Calculations on HgLi₂GeS₂Se₂ (Fmm2) with PET-MAD-S 1.6 (machine-learned potential) yield a V/N of 23.0 Å³ per atom.

Calculations on CoNi₂Si (F4̄3m) with hybrid DFT (HSE06) yield a V/N of 10.3 Å³ per atom.

With PET-OMat-S (machine-learned potential), we obtain for InAgPd₂Sc₄ (R3̄m) ((112̄0)-plane biaxial strain: +1%) a V/N of 20.0 Å³ per atom.

With MEAM (force field), we obtain for Ni₆CoMn (Pmm2) (uniaxial strain ∥ [001]: -0.75%) a V/N of 11.1 Å³ per atom.